First-principles data

- VWMoMn [F-43m], Ti substituting for V, 1 in 8: GGA-PBEsol (remark: doubtful) net magnetic moment of the simulation cell (spin only) 0.333 Bohr magnetons, maximum atom-resolved spin moment 0.076 Bohr magnetons
- ZrNb3O6 [No. 148], vanadium atom occupying a zirconium lattice site, sublattice concentration 1/4: GGA-PBEsol net magnetic moment of the simulation cell (spin only) 1 Bohr magnetons, maximum atom-resolved spin moment 1.073 Bohr magnetons
- BeCdZn2S4 [No. 8], neutral beryllium vacancy defect (VBe) (site 2 of 2), 32-atom simulation cell: r²SCAN+D3(BJ)-ATM net magnetic moment of the simulation cell (spin only) 1.999 Bohr magnetons, maximum atom-resolved spin moment 0.371 Bohr magnetons
- Th2N2Se [No. 164], antimony atom occupying a selenium lattice site (SbSe), sublattice concentration 1/6: r²SCAN net magnetic moment of the simulation cell (spin only) 1 Bohr magnetons
- ordered GaTe0.5S0.5, neutral gallium vacancy defect (VGa) (next to 1 Ga, 2 S and 1 Te) in a sheet, 32-atom simulation cell: LDA (remark: doubtful: the moment doesn't fit the electron count, so bands are partly filled on this k-mesh) net magnetic moment of the simulation cell (spin only) 0.504 Bohr magnetons, maximum atom-resolved spin moment 0.066 Bohr magnetons
- IrCo14Ni [No. 123], gallium atom occupying a cobalt lattice site (GaCo) (site 5 of 5), sublattice concentration 1/28: r²SCAN (remark: doubtful) net magnetic moment of the simulation cell (spin only) 52.95 Bohr magnetons
- Sc7NiI12 [No. 148], neutral iodine-on-scandium antisite defect (ISc) (6-fold site), 40-atom simulation cell: GGA-PBEsol net magnetic moment of the simulation cell (spin only) 2 Bohr magnetons, maximum atom-resolved spin moment 0.103 Bohr magnetons
- HfCoP [No. 62], neutral hafnium-on-cobalt antisite defect (HfCo), 24-atom simulation cell: GGA-PBEsol (remark: doubtful) net magnetic moment of the simulation cell (spin only) 0.483 Bohr magnetons, maximum atom-resolved spin moment 0.106 Bohr magnetons
- ordered SrS0.25Se0.75 [No. 13], neutral strontium vacancy defect (VSr) (next to 2 S and 4 Se), 32-atom simulation cell: BEEF-vdW (remark: doubtful: the moment doesn't fit the electron count, so bands are partly filled on this k-mesh) net magnetic moment of the simulation cell (spin only) 1.645 Bohr magnetons, maximum atom-resolved spin moment 0.182 Bohr magnetons
- In2Al5Sb7 [Imm2], neutral Sb vacancy (site 1 of 4), 28-atom cell: LDA (remark: doubtful) net magnetic moment of the simulation cell (spin only) 0.130 Bohr magnetons, maximum atom-resolved spin moment 0.015 Bohr magnetons
- Ag2Cr3TaS8 [No. 166], neutral sulfur vacancy defect (VS) (next to 1 Ag and 3 Cr), 28-atom simulation cell: r²SCAN net magnetic moment of the simulation cell (spin only) 18 Bohr magnetons, maximum atom-resolved spin moment 2.938 Bohr magnetons
- ordered Sc0.75In0.125Al0.125N [No. 111], neutral scandium vacancy defect (VSc) (site 2 of 3), 32-atom simulation cell: GGA-PBEsol (remark: doubtful: two programs disagree under PBEsol) net magnetic moment of the simulation cell (spin only) 0.111 Bohr magnetons